Calculated properties

Compound  Symmetry  Functional  ΔHf [eV per atom]
Sc2NbSb  P4/mmm, #123  PET-OMat-S (machine-learned potential)  -0.33